DFT-r2SCAN run on ordered Ba1.5Sr0.5GeO4 [P-3m1, no. 164] finished: Pugh's ratio B/G = 2.64, speed of longitudinal sound waves = 4.55 km s⁻¹, S-wave velocity VS = 2.28 km s⁻¹, average speed of sound = 2.56 km s⁻¹, Debye temperature = 297 K, κL,min = 0.77 W m-1 K-1
DFT-r2SCAN run on Ba2InGaO5 [Cmc21] finished: Pugh's ratio B/G = 2.35, speed of longitudinal sound waves = 4.52 km s⁻¹, S-wave velocity VS = 2.35 km s⁻¹, average speed of sound = 2.63 km s⁻¹, Debye temperature = 311 K, κL,min = 0.81 W m-1 K-1
r²SCAN+rVV10 run on Ti2SiAsTe2 [P-4m2, no. 115] (remark: metallic, and in good metals electrons carry most of the heat) finished: Pugh's ratio B/G = 1.47, speed of longitudinal sound waves = 4.09 km s⁻¹, S-wave velocity VS = 2.44 km s⁻¹, average speed of sound = 2.70 km s⁻¹, Debye temperature = 292 K, κL,min = 0.66 W m-1 K-1
r²SCAN+rVV10 run on La6BiAs2Se3 [C2/m, no. 12] (remark: metallic, and in good metals electrons carry most of the heat) finished: Pugh's ratio B/G = 1.78, speed of longitudinal sound waves = 4.27 km s⁻¹, S-wave velocity VS = 2.42 km s⁻¹, average speed of sound = 2.69 km s⁻¹, Debye temperature = 258 K, κL,min = 0.53 W m-1 K-1